First-principles data

| Compound | System | Theory | Remark | Result |
|---|---|---|---|---|
| defect complex V_O + 2 F near the heterointerface of an amorphous La2O3 film on amorphous SiO2 | at a depth of 1.8 Å in amorphous La2O3 from interface 1 | HSE | one site in one model; a metastable level; includes a wider rearrangement of the stack; this method missed its lab check | (+1/0) charge transition level above the a-La2O3 VBM 1.19 eV |
| V_O defect in the interface region of a-La2O3 on a-HfO2 | distance to interface 1 = 5.4 Å, in a-HfO2, Hf coordination number 3 | TASK | one site in one model; a metastable level in HSE06; the glass itself may hold the carrier; the carrier is trapped on other atoms nearby; the same calculation in HSE06 missed its lab check | (0/-1) charge transition level above the a-La2O3 VBM 4.02 eV |